crystal  symmetry  method  calculated band gap with SOC [eV]
CuY6Te5  #12  r2SCAN+rVV10  0.00
Pt4TiMg3  #51  r2SCAN meta-GGA  0.00
Ga2V2Ta  #127  r2SCAN meta-GGA  0.00
Pt4PdSr2Si3  #115  r2SCAN meta-GGA  0.00
GaPtMnV  #216  r2SCAN meta-GGA  0.00
TiHf3Sr4O12  #2  HSE06 hybrid DFT  4.33
Mn6Ta5Ti  #65  r2SCAN meta-GGA  0.00
Hf2Al4C5  R-3m  HSE06 hybrid DFT  0.00
Ir4Rh15Fe  #123  r2SCAN meta-GGA  0.00
CaTh3N4  Pm-3m  HSE06 hybrid DFT  0.00
V4W4Cr  I4/mmm  r2SCAN meta-GGA  0.00
Y8GeTe3S3  R-3m  HSE06 hybrid DFT  0.00
Pt4CuZn  P4/mmm  r2SCAN meta-GGA  0.00
VPu6O12  #2  r2SCAN+U  0.00
AuSc4C2S  #187  r2SCAN meta-GGA  0.00
ThNiPH  P4/nmm  r2SCAN meta-GGA  0.00